Calculated properties

Pd9Si2 in Pnma was studied in optB88-vdW//rev-vdW-DF2 (remark: counts from a falsely ferromagnetic state of an element), where its ΔfH at T = 298 K within the harmonic approximation equals -0.404 eV atom⁻¹.